Compound & Symmetry & System & Functional & Remark & Result & lab value \\
\hline
Al3Ga2InN6 & Cm & +3% [100] uniaxial strain & DFT-PBEsol & - & hole mass (harmonic mean over directions) 0.549 m_e; energy relative to the unstrained cell 8.481 meV/atom; uniaxial stress, positive in tension 8.287 GPa & - \\
SnZrSr2O6 & Pmm2 & at 6 GPa & DFT-PBEsol & doubtful & hole mass (harmonic mean over directions) 1.264 m_e & - \\
GaInYN3 & C2/m & - & DFT-PBE & doubtful & hole mass (harmonic mean over directions) 0.668 m_e & - \\
Ga2InScO6 & R3 & - & DFT-PBEsol & doubtful & hole mass (harmonic mean over directions) 1.819 m_e & - \\
8H-SiC & - & +1.6% [1-100] uniaxial strain & DFT-PBE & - & hole mass (harmonic mean over directions) 0.565 m_e; energy relative to the unstrained cell 3.735 meV/atom; uniaxial stress, positive in tension 7.164 GPa & unstrained SiC (6H, P63mc): hole mass = 1 m_e \\
Na2TaNbO6 & Fm-3m & +2% uniaxial strain along [110], other dimensions held & DFT-r2SCAN & doubtful & hole mass (harmonic mean over directions) 1.621 m_e & - \\
Ga3AlN4 & Pm & - & DFT (LDA) & - & hole mass (harmonic mean over directions) 0.601 m_e & - \\
TaScSr2O6 & P4/mmm & - & DFT-r2SCAN & doubtful & hole mass (harmonic mean over directions) 1.541 m_e & - \\
Sn4S7Se & R3m & +2.4% biaxial strain in the (0001) plane & PW91 & doubtful & hole mass (harmonic mean over directions) 0.794 m_e & - \\
SnNaP & P63mc & +2% (10-10) biaxial strain & DFT-PBE & doubtful & hole mass (harmonic mean over directions) 0.481 m_e & - \\
ilmenite NaSbO3 & R-3 & - & LAK & doubtful & hole mass (harmonic mean over directions) 4.174 m_e & - \\
NbAlScLiO6 & Pm & - & DFT-r2SCAN & doubtful & hole mass (harmonic mean over directions) 4.000 m_e & - \\
Cd6SeSTe4 & P3 & - & DFT-PBE & - & hole mass (harmonic mean over directions) 0.163 m_e & - \\
TiSiC2 & P63mc & - & AM05 & doubtful & hole mass (harmonic mean over directions) 1.535 m_e & - \\
ordered Na0.5Li0.5S & P3m1 & P3m1 ordered phase, 75% dissimilar pairs & PBE+D4 & doubtful & hole mass (harmonic mean over directions) 0.886 m_e & - \\
ordered W0.5Mo0.5S2 & R3m & +1.2% (0001) biaxial strain & GFN1-xTB (tight binding) & - & hole mass (harmonic mean over directions) 0.620 m_e; energy relative to the unstrained cell 3.180 meV/atom; mean in-plane stress, positive in tension 2.450 GPa & - \\